With HSE06+D3(BJ), we obtain for C₅H₆IN₃O₂ [P2₁2₁2₁, no. 19] (at 2 GPa) a m_e* of 4.01 m_e.